DFT results

Task: estimate the PBEsol result for ZrSiO4 (I41/amd).
Answer: average lattice thermal conductivity at 300 K 21.27 W/m·K, phonon thermal conductivity κph in the plane normal to c at 300 K 20.22 W/m·K, lattice contribution to the c-axis thermal conductivity at 300 K 23.38 W/m·K and orientation-averaged phonon thermal conductivity at 300 K for isotopically pure material 21.67 W/m·K
Measurements on it find a thermal conductivity of 0.05 W/(cm K) (zircon, ceramic), a thermal conductivity of 0.0401 W/(cm K) (zircon, single crystal, in the basal plane, 318.7 K, natural crystal with some impurity) and a thermal conductivity of 4.05 W/(m K) (zircon, single crystal, along c, 311 K, natural mineral, high vacuum apparatus).

Q: What does PBEsol give for CdHgZn2Se4 (No. 160) (remark: doubtful)?
A: The average lattice thermal conductivity at 300 K is 1.519 W/m·K, the phonon thermal conductivity κph in the plane normal to c at 300 K is 1.913 W/m·K, the lattice contribution to the c-axis thermal conductivity at 300 K is 0.733 W/m·K and the orientation-averaged phonon thermal conductivity at 300 K for isotopically pure material is 1.545 W/m·K.

Task: estimate the PET-OMat-S (machine-learned potential) result for GaAlBAs3 (No. 156) (pressurized to 5 GPa).
Answer: average lattice thermal conductivity at 300 K 22.83 W/m·K, phonon thermal conductivity κph in the plane normal to c at 300 K 26.62 W/m·K, lattice contribution to the c-axis thermal conductivity at 300 K 15.26 W/m·K and orientation-averaged phonon thermal conductivity at 300 K for isotopically pure material 23.16 W/m·K

Q: What does PET-OMat-S+D3(BJ) (machine-learned potential) give for zinc-blende gallium(III) antimonide (biaxially strained by -3% in the (110) plane)?
A: The average lattice thermal conductivity at 300 K is 21.41 W/m·K and the orientation-averaged phonon thermal conductivity at 300 K for isotopically pure material is 21.92 W/m·K.
Experiment gives unstrained GaSb (cubic, F-43m) a thermal conductivity of 0.35 W/(cm K), or 35 W/(m K) (298 K).

Task: estimate the r2SCAN result for Sr5BaO6 (C2/m) (remark: doubtful: two programs disagree under PBEsol).
Answer: average lattice thermal conductivity at 300 K 4.836 W/m·K and orientation-averaged phonon thermal conductivity at 300 K for isotopically pure material 4.844 W/m·K

Task: estimate the PET-MAD-S 1.6 (machine-learned potential) result for Cd3S2Se (No. 186).
Answer: average lattice thermal conductivity at 300 K 6.277 W/m·K, phonon thermal conductivity κph in the plane normal to c at 300 K 6.446 W/m·K, lattice contribution to the c-axis thermal conductivity at 300 K 5.938 W/m·K and orientation-averaged phonon thermal conductivity at 300 K for isotopically pure material 6.487 W/m·K

Q: What does PBEsol give for HfSnO4 (No. 14) (remark: doubtful: two programs disagree under PBEsol)?
A: The average lattice thermal conductivity at 300 K is 16.22 W/m·K and the orientation-averaged phonon thermal conductivity at 300 K for isotopically pure material is 16.43 W/m·K.

Q: What does PET-MAD-S 1.6 (machine-learned potential) give for BaP (No. 189)?
A: The average lattice thermal conductivity at 300 K is 3.214 W/m·K, the phonon thermal conductivity κph in the plane normal to c at 300 K is 3.103 W/m·K, the lattice contribution to the c-axis thermal conductivity at 300 K is 3.436 W/m·K and the orientation-averaged phonon thermal conductivity at 300 K for isotopically pure material is 3.225 W/m·K.